Formula; Space group; System; Functional; Remark; net magnetic moment μ [μB per atom]
V2Mn3Si; R-3m; -; DFT (PBEsol); -; 0.32
Ti3MnFe2; P4/mmm; at 2 GPa; MGGAC; -; 0.10
MnCo4InGa2; Pmmm; -; AM05; -; 0.59
MnO2; Pnnm; -; HSE06 hybrid DFT; -; 0.00
SrVF6; R-3m; +1% biaxial strain in the (11-20) plane; LDA+U; -; 0.12
Fe3Cd; Cmmm; -; rev-vdW-DF2; doubtful: a reported test of magnetic order or of stability may not show what is said of it; 1.79
ZnNiO2; Pmmm; -; N12; -; 0.00
WMnO4; Cmmm; -; HSE06 hybrid DFT; -; 0.00
Cu2MnGeSe3Te; Cm; -; HSE06 hybrid DFT; -; 0.62
HfMnAuRh; F-43m; on the lattice of HfMnRuRh; HSE06 hybrid DFT; -; 1.21
TaTiCrRu; P4mm; -; AM05+SOC; -; 0.06
HfRuCoAl; F-43m; on the lattice of HfRuIrAl; HLE17; -; 0.02
Mn4Pt4BiSb3; P-43m; -; AM05; -; 1.34
inverse Heusler Mn2CoSi; F-43m; -; HISS; -; 2.25
ZrFe5O3; P31m; on the lattice of ZrTi5O3; DFT (PBEsol); -; 1.60
Er2SbO2; I4/mmm; -; MS1; -; 1.18
LaFeCo2; C2/m; -; DFT (PBEsol); doubtful: it relaxed to a cell whose proportions differ from the given one's by over 8%; 0.75
NiZrO3; R-3; +1.5% biaxial strain in the (10-10) plane; M06-SX; -; 0.40
KTbS2; R-3m; -; HSE06 hybrid DFT; -; 1.50
Y2ZnCo3; R-3m; -; DFT (PBEsol); -; 0.25
MnGa4; Im-3m; at 4 GPa; LDA+SOC; -; 0.00
TiMnMo; Imma; -; DFT-LDA; -; 0.21
FePtNi2; P4/mmm; -; HSE06 hybrid DFT; -; 1.41
SrMoF6; P312; +1.6% biaxial strain in the (11-20) plane; N12-SX; -; 0.25